Simulation summary

N4Sn2Zr [Pm] / GGA-PBEsol / formation enthalpy: -0.3 eV per atom